{"compound": "free-standing (0001) film of 8 cation layers cut from layered hexagonal (P63/mmc) GaN", "system": "indices based on a 3.3 × 3.3 × 4.7 Å unit cell, bare surfaces", "method": "r2SCAN+rVV10", "remark": "not checked against measurements", "effective co-ordination number of cation layer 1, counting inwards from each face and averaging the two": 3.4, "effective co-ordination number of cation layer 2, counting inwards from each face and averaging the two": 3.5, "effective co-ordination number of cation layer 3, counting inwards from each face and averaging the two": 3.5, "effective co-ordination number of cation layer 4, counting inwards from each face and averaging the two": 3.5}
{"compound": "alpha-platinum dibismuthide", "system": "relaxed using the r2SCAN functional, a the shortest axis and c the longest", "method": "r2SCAN with spin–orbit coupling", "remark": "without dispersion, so weakly bound layers or chains may lie too far apart", "(ρ₀λ)_a, constant mean free path [×10⁻¹⁶ Ω m²]": 86.4, "ρ₀λ product along b (constant mean free path approximation) [×10⁻¹⁶ Ω m²]": 55.2, "resistivity–mean free path product for transport along c, constant-λ approximation [×10⁻¹⁶ Ω m²]": 86.6, "ρ×λ figure of merit (constant mean free path, from the isotropic average of the conductivity tensor) [×10⁻¹⁶ Ω m²]": 72.7}
{"compound": "HF(a) + O(a) → OH(a) + F(a) on Rh(111)", "method": "RPBE//rev-vdW-DF2", "remark": "a lower minimum lies just before the saddle; the top lies below the separated reactants or products", "activation energy relative to the separately adsorbed reactants [eV]": 0.32}
{"compound": "gaseous Si(OEt)4", "system": "name: tetraethoxysilane (TEOS)", "method": "ωB97M-V//ωB97X-D3(BJ)", "O 2p contribution to the hole orbital after ionisation without geometry relaxation [%]": 74, "C 2p contribution to the hole orbital after ionisation without geometry relaxation [%]": 17, "H 1s contribution to the hole orbital after ionisation without geometry relaxation [%]": 7, "root-mean-square orbital radius r_rms of the electron removed by vertical ionization [Å]": 2.0}
{"compound": "aqueous-phase reaction of F⁻ with SiH2(SiH3)-SiH3 (Si cluster model) that breaks the Si-Si bond", "system": "3 additional explicit water molecules, 1 M etchant, associative mechanism", "method": "ωB97M-V/C-PCM//B3LYP-D4", "remark": "this method missed its lab check; rough, as its top isn't a saddle", "Gibbs free energy barrier at 25 °C (largest rise from the reactants or any preceding minimum) [kJ mol⁻¹]": 94.7, "log₁₀(k_TST/s⁻¹) per bond (25 °C, [etchant] = 1 M)": -3.8}
{"compound": "zero-bias MIM junction of FE ZrO2(001) (Pca2_1) with Ir(111) on both sides", "system": "8 cation planes thick, fcc Ir strained to fit the film, abrupt single-domain model, polarization counted from cubic fluorite, at the interface that the polarization points away from", "method": "r2SCAN+rVV10", "remark": "not checked against measurements; the electrode is strained by up to 6.2%; the film reconstructed here", "number of contacts per unit area between film O and electrode Ir atoms [per nm²]": 7.5, "d_min(O_film–Ir_electrode) [Å]": 1.97, "average O(film)–Ir(electrode) contact distance [Å]": 2.01, "number of contacts per unit area between film Zr and electrode Ir atoms [per nm²]": 22.5, "d_min(Zr_film–Ir_electrode) [Å]": 3.12, "average Zr(film)–Ir(electrode) contact distance [Å]": 3.52}
{"compound": "amorphous In-Zn oxide (In:Zn = 1:2)", "system": "O atom (bonded to 1 In and 3 Zn; 2.59 Å from the defect) at interstitial H (charge +1; as a hydroxyl; nearest metals Zn at 2.5 Å, Zn at 2.6 Å, In at 2.6 Å, In at 2.6 Å and Zn at 2.8 Å)", "method": "r²SCAN", "remark": "not checked against measurements; a learned potential made the glass; without the cell's charged background, about 0.2 eV higher per unit of positive charge; with the core hole its sign may differ", "O 1s BE shift (initial state only) vs. mean O BE of the defect-free film [eV]": 0.02, "O 1s binding energy shift in the initial-state approximation, relative to the same atom without the defect [eV]": 0.20}
{"compound": "dissociative electron ionisation of an isolated HfOBr molecule into HfO⁺, atomic bromine and 2 outgoing electrons", "method": "CCSD(T)//ωB97X-D3(BJ)", "remark": "not checked against measurements", "thermochemical onset at 0 K [eV]": 11.31}
{"compound": "the gas-phase abstraction Ni(tmeda)Cl2 + H → Ni(CH3N(CH3)CH2CHN(CH3)CH3)Cl2 + H2", "system": "tmeda: tetramethylethylenediamine", "method": "r2SCAN-D4//ωB97X-D3(BJ)", "remark": "the same calculation in ωB97M-V missed its lab check on activation energies; spin-contaminated", "ΔH‡ (298 K, doublet path, vs. separated reactants) [kJ mol⁻¹]": 9.5}
{"compound": "zinc-blende gallium(III) arsenide", "system": "chromium on the gallium site", "method": "HSE", "remark": "spin-orbit coupling matters here, and is left out; less sure for a partly filled d or f shell; this method missed its lab check", "ε(0/-) − Ev [eV]": 0.63, "Ec − ε(0/-) [eV]": 0.72, "experiment": "GaAs (F-43m): defect level above the valence band = 0.7 eV (for Cr, 300 K, acceptor), defect level below the conduction band = 0.61 eV (for Cr, acceptor, EL1)"}
{"compound": "the reaction BH2Cl* → BHCl* + H* on Ru(0001)", "method": "rev-vdW-DF2", "remark": "not checked against measurements", "reaction energy at infinite separation of the adsorbed species [eV]": 0.01}
{"compound": "SiC (carborundum)", "space_group": "#186", "system": "one Ge atom replacing Si at a (6,2) stacking fault (double Shockley type) on the (0001) plane, polytype 4H, Zhdanov numbers along the outward normal of the Si face, net charge 0", "method": "r2SCAN (VASP)", "remark": "not checked against measurements", "ΔE_seg = E(site nearest fault plane) − E(bulk hexagonal site) [eV]": 0.018}